Relaxed structures from a DFT study of the aqueous cleavage of the Ti-O bond of TiF3-OSi(OH)3 (a cluster model of a silicate of Ti) by HF; 3 further explicit waters

They can include metastable forms and fragments. Learned potentials proposed many of the starting structures.

The reactants' complex (4 F, 10 H, 7 O, 1 Si and 1 Ti atoms, singlet), relaxed in B3LYP-D4 in a continuum of water:
23
pbc="F F F"
O -1.917 1.05 -1.656
Si -1.898 -0.111 -0.524
O -3.237 -1.025 -0.685
O -1.876 0.467 1.013
O -0.538 -1.009 -0.633
Ti 1 -1.882 -0.749
F 2.435 -0.778 -0.96
F 0.95 -3.609 -0.227
F 0.984 -2.317 -2.508
F 0.187 2.682 -1.673
O 1.424 -1.578 1.316
O 0.649 0.856 2.013
O 1.857 1.852 -0.187
H -1.152 1.672 -1.708
H -3.48 -1.369 -1.558
H -2.589 1.055 1.308
H 0.924 2.313 -1.018
H 1.192 -0.669 1.668
H 1.03 -2.22 1.929
H 0.732 1.211 2.911
H -0.315 0.807 1.809
H 1.428 1.586 0.669
H 2.21 1.015 -0.548

The products' complex (4 F, 10 H, 7 O, 1 Si and 1 Ti atoms, singlet), relaxed in B3LYP-D4 in a continuum of water:
23
pbc="F F F"
O 0.567 0.36 1.977
Si 0.172 1.813 1.312
O 0.062 3.008 2.412
O -1.268 1.416 0.62
O 1.267 2.357 0.25
Ti -0.407 -2.504 -0.817
F -0.145 -4.209 -0.269
F -2.237 -2.64 -0.796
F -0.151 -2.796 -2.579
F 1.304 -1.959 -0.446
O -0.722 -1.854 1.197
O 1.372 0.994 -2.119
O -0.786 -0.466 -1.368
H 1.454 0.219 2.342
H -1.129 0.125 -0.658
H -1.829 2.125 0.269
H -0.006 0.018 -1.744
H 1.367 1.885 -0.614
H -1.644 -1.736 1.476
H -0.484 2.875 3.202
H 1.285 1.554 -2.907
H 2.179 0.473 -2.262
H -0.219 -1.061 1.522

An intermediate (4 F, 10 H, 7 O, 1 Si and 1 Ti atoms, singlet), relaxed in B3LYP-D4 in a continuum of water:
23
pbc="F F F"
O 1.622 -1.341 -2.758
Si 0.966 -0.949 -1.317
O 2.103 -1.31 -0.186
O -0.345 -1.845 -0.997
O 0.6 0.643 -1.265
Ti -0.296 2.177 -1.089
F -0.797 2.417 -2.842
F -0.062 2.321 0.809
F 0.772 3.644 -1.216
F -2.079 1.887 -0.698
O -2.317 -0.602 0.415
O -0.7 0.289 2.238
O 1.24 -1.313 2.429
H 1.139 -1.125 -3.571
H 3.001 -0.958 -0.289
H -1.098 -1.45 -0.493
H -3.176 -1.007 0.615
H -1.377 -0.144 1.616
H -2.501 0.247 -0.04
H -0.397 1.114 1.752
H 0.117 -0.358 2.331
H 1.934 -0.985 3.023
H 1.65 -1.35 1.532

An intermediate (4 F, 10 H, 7 O, 1 Si and 1 Ti atoms, singlet), relaxed in B3LYP-D4 in a continuum of water:
23
pbc="F F F"
O 2.064 -2.176 -2.111
Si 1.022 -1.639 -0.984
O 1.499 -2.031 0.558
O -0.389 -2.357 -1.367
O 0.889 -0.024 -0.924
Ti 0.285 1.665 -0.629
F 0.013 2.137 -2.381
F 0.378 1.511 1.304
F 1.882 2.571 -0.576
F -1.551 1.252 -0.461
O -2.085 -1.157 0.566
O -0.159 -0.778 2.204
O -0.532 3.725 -0.154
H 2.99 -1.891 -2.085
H 1.711 -2.956 0.764
H -1.146 -2.11 -0.792
H -2.993 -1.373 0.832
H -1.025 -0.983 1.684
H -2.109 -0.255 0.169
H 0.064 0.184 1.956
H 0.548 -1.332 1.748
H 0.04 4.293 0.387
H -1.396 3.724 0.29

An intermediate (4 F, 10 H, 7 O, 1 Si and 1 Ti atoms, singlet), relaxed in B3LYP-D4 in a continuum of water:
23
pbc="F F F"
O -2.432 -1.165 0.758
Si -0.925 -1.609 0.318
O -0.726 -1.873 -1.269
O -0.562 -3.038 1.007
O 0.107 -0.409 0.842
Ti -0.118 1.755 1.013
F 1.653 1.709 1.465
F -0.275 3.546 1.005
F -0.771 1.499 2.672
F -1.705 1.428 0.128
O 2.631 -0.961 0.925
O 0.662 1.794 -0.972
O -0.612 0.355 -2.827
H -2.656 -0.23 0.609
H -0.7 -1.097 -1.881
H -0.709 -3.157 1.957
H 1.092 -0.664 0.891
H 2.872 -1.642 1.574
H 3.003 -0.134 1.275
H 1.614 1.634 -1.073
H 0.2 1.283 -1.694
H -0.153 0.263 -3.678
H -1.489 0.713 -3.045

The reactants' complex (4 F, 10 H, 7 O, 1 Si and 1 Ti atoms, singlet), relaxed in B3LYP-D4 in a continuum of water:
23
pbc="F F F"
O 1.515 -1.164 -1.952
Si 0.008 -1.616 -1.448
O -0.301 -3.194 -1.694
O -1.166 -0.852 -2.278
O 0.003 -1.204 0.128
Ti -0.093 -0.297 1.682
F 0.984 -1.342 2.687
F -1.664 -0.951 2.345
F 1.213 0.987 1.311
F -0.636 1.808 -1.732
O -1.405 1.187 0.769
O -0.3 1.028 3.455
O 1.657 1.514 -1.275
H 1.782 -1.364 -2.863
H 0.27 -3.864 -1.288
H -1.144 0.127 -2.234
H 1.662 1.433 -0.292
H -1.18 1.48 -0.148
H -2.344 0.944 0.754
H 0.01 1.943 3.354
H -1.177 1.084 3.869
H 1.843 0.598 -1.597
H 0.463 1.717 -1.553
